DFT results

| Formula | Method | Remark | Electron injection barrier [eV] | Hole injection barrier [eV] |
|---|---|---|---|---|
| WS2 monolayer in contact with PtTe2 | r2SCAN+rVV10 with HSE06 band edges | this method failed a lab check: a barrier's change between two contacts, against spectra | 0.627 | 1.44 |
| W/SiGe(110) | r2SCAN with HSE06 band edges | this method failed a lab check: a barrier's change between two contacts on one III–V crystal; this method failed a lab check: a barrier's change between two nitrides or other such compounds on Si or Ge | 0.410 | 0.624 |
| fcc Ag(111)/orthorhombic Ca2Ge(100) Schottky contact | r2SCAN+rVV10 with HSE06 band edges | this method failed a lab check: a barrier's change between two metals on one substrate | 0.472 | 0.223 |
| Pm-3n V3Sb(110) on Pnma ScAlO3(100) | r2SCAN+rVV10 with HSE06 band edges | this method failed a lab check: a barrier's change between two metals on one substrate | 2.20 | 4.34 |
| Pnma HfSi(110) on I41/amd BaCu2O2(001), fit 2 | r2SCAN+rVV10 with HSE06 band edges | this method failed a lab check: a barrier's change between two metals on one substrate | 0.315 | 2.27 |
| hexagonal Mg(10-10)/zircon-type YVO4(110) Schottky contact | r2SCAN+rVV10 with HSE06 band edges | this method failed a lab check: a barrier's change between two metals on one substrate | 0.290 | 4.16 |
| cubic TiC(100)/tetragonal BaHfN2(001) Schottky contact | r2SCAN+rVV10 with HSE06 band edges | this method failed a lab check: a barrier's change between two metals on one substrate | 0.162 | 1.98 |
| I4/mmm WSi2(001) on I4/m Ga2Te5(101), fit 3 | r2SCAN+rVV10 with HSE06 band edges | this method failed a lab check: a barrier's change between two metals on one substrate | 0.619 | 0.876 |